Calculated properties

BeHgS2 (beryllium mercury sulfide) [R3m], (11-20) slab, 3.7 Å thin film by r2SCAN+D4 → conduction band minimum below the vacuum level 3.8 eV
alpha-Ga2O3 [R-3c], As substituting for O, 1 in 24 by PBEsol → total magnetization of the cell 1 Bohr magnetons, highest spin moment of any atom 0.283 Bohr magnetons
InGa3S4 [R3m], Zn substituting for Ga (site 1 of 3), 1 in 12 by rVV10 → substitution energy 0.6 eV
Lu4PdPt3Si4 [C2] by r²SCAN → mass per unit volume 10.82 g/cm^3, average nearest-neighbor distance 2.586 Å, a-axis lattice constant 5.686 Å, length of lattice vector b 14.28 Å, c-axis lattice parameter 5.686 Å, conventional unit cell angle β 90.17 °
intermetallic Ni2Al9 [P21/c], zinc dopant on an aluminum site (Zn_Al) (site 5 of 5), 1 in every 36 substituted by MS1 → density of states N(E) averaged over approximately EF ± 0.4 eV 0.313 states/eV per atom
Hf2Zr2C3O [R-3m], neutral vacancy on the hafnium sublattice (V_Hf), supercell of 32 atoms by PBEsol → density of states N(E) averaged over approximately EF ± 0.4 eV 0.199 states/eV per atom
intermetallic Pt3Pd2Zn4(11-20) slab [P-3m1], 6.4 Å thin film by OFR2 → calculated band gap Eg 0.0 eV
intermetallic TiMo6(100) slab [Fmmm], 6.3 Å thin film by r2SCAN+SOC (remark: doubtful) → density of states N(E) averaged over approximately EF ± 0.2 eV 1.109 states/eV per atom
CsBr [P63/mmc], (10-10) surface, 12.9 Å film by MS2 → conduction band minimum below the vacuum level 0.6 eV
sodium bisulfide(11-20) slab [R3m], 11.1 Å thin film by HSE06 → film thickness t from the outermost nuclear positions 10.13 Å, minimum nearest-neighbour distance 1.346 Å
intermetallic CrRh4(110) slab [I4/m], 8.4 Å thin film by BLYP → WF 4.1 eV
CoCrS2Br2 [P21/m] by r2SCAN+rVV10 → directionally averaged hole effective mass (harmonic mean) 0.885 m0, highest spin moment of any atom 3.022 Bohr magnetons
CuPtSb (copper platinum antimonide) [Cmce], (001) slab, 9.7 Å thin film by r²SCAN → density of states N(E) averaged over approximately EF ± 0.2 eV 0.468 states/eV per atom
Zr6FeSb2 (zirconium iron antimonide) [P-62m], titanium dopant on a zirconium site (Ti_Zr) (13-fold site), 2.78% Ti doping by r²SCAN → density of states N(E) averaged over approximately EF ± 0.4 eV 0.912 states/eV per atom
KNaAuAsO4 [I-4] by r²SCAN → volume 15 Å3/atom
Sr3In2As4 (strontium indium arsenide) [C2/m], neutral vacancy on the strontium sublattice (V_Sr) (5-fold site), supercell of 27 atoms by DD-RSH-CAM (remark: doubtful) → total magnetization of the cell 0.250 Bohr magnetons, highest spin moment of any atom 0.114 Bohr magnetons
intermetallic CoNi4Cu3(11-20) slab [P3m1], 6.2 Å thin film by r²SCAN → WF 4.5 eV
ZrTaCr2O8 (zirconium tantalum chromium oxide) [Cmmm], neutral vacancy on the oxygen sublattice (V_O) (next to 2 Cr and 1 Zr), supercell of 24 atoms by r²SCAN → mean outward displacement of first-shell atoms from the defect site 0.303 Å, max. displacement of host atoms 0.486 Å
Ba2ZnAsSb [Cmc21] by PET-OMat-S (machine-learned potential) → incompressibility 34 GPa
intermetallic Mn3Ga2Al(100) slab [Cmmm], 5.7 Å thin film by HISS → density of states N(E) averaged over approximately EF ± 0.2 eV 0.272 states/eV per atom, spin polarization ratio near the Fermi energy 4.63 %, highest spin moment of any atom 4.277 Bohr magnetons
Ga2SeTe2(010) slab [Cc], 10.5 Å thin film by r²SCAN → conduction band minimum below the vacuum level 4.3 eV
Sb4Se4TeS [C2/m] by r2SCAN+D3(BJ) → isotropic shear modulus μ (Hill approximation) 21.07 GPa, Hill Young's modulus EH 52.38 GPa, ΔE_mix vs. R-3m Sb2Se2Te and R-3m Sb2Se2S 20.82 meV per atom, ν_VRH 0.243
intermetallic BaSr3Ca4Sn4 [Pm] by PET-MAD-S 1.6 (machine-learned potential) → volume 36 Å3/atom
tetragonal barium titanium oxide [P4mm], strontium dopant on a barium site (Sr_Ba), 1 in every 8 substituted by r2SCAN+rVV10 → substitution energy -0.1 eV